Simulation summary

| Compound | Case | Method | Remark | Quadrupole coupling C_Q of ⁶⁷Zn [MHz] |
|---|---|---|---|---|
| am-InGaZnO₄ | Zn atom (bonded to 5 O; to 4 O without the defect; 3.78 Å from the defect) at interstitial H (charge -1; as a hydroxyl; nearest metals Zn at 2.3 Å, Ga at 2.4 Å, Zn at 2.6 Å, Ga at 2.7 Å and Zn at 2.7 Å) | LAK on r2SCAN geometries | such values missed their lab check; a learned potential made the glass; the structure isn't a minimum in HSE06; it may ionize in a larger cell; metals trap two of the electrons, and in HSE06 such forms are almost never as stable as charge +1; includes a lasting rearrangement of the glass | -20.9 |